At the DFT-LDA level, a nanosheet of GeSSe (P2/m) (1 layer) shows a density of states within about 0.2 eV of the Fermi level of 0.163 states/eV per atom.

According to r2SCAN meta-GGA, Mn$_2$ThGe$_2$ (I4/mmm) has a density of states within about 0.2 eV of the Fermi level of 0.804 states/eV per atom and a spin polarisation near the Fermi level of -19.24 %.

According to DFT (PBE), the (001) facet of Fe$_6$Mn (C2/m) (16.9 Å film) (remark: doubtful) has a density of states within about 0.2 eV of the Fermi level of 1.230 states/eV per atom, a spin polarisation near the Fermi level of -4.03 % and a largest spin moment on one atom of 2.714 μB.

According to DFT-LDA, the (11-20) facet of PtSTe (P3m1) (9.6 Å film) has a density of states within about 0.2 eV of the Fermi level of 0.433 states/eV per atom.